## (110) tetragonal ZrAu surface (space group P4/nmm, #129), 12.4 Å thick
HSE results
WF: 4.30 eV

## corundum-type In2O3 (space group R-3c, #167), selenium replacing indium, on 1 of 16 sublattice sites
HSE results
calculated largest gap near EF: 2.064 eV
calculated HOMO-LUMO energy gap ΔEHL: 0.000 eV
experimental value: undoped In2O3 (corundum (α), R-3c): optical gap = 3.7 eV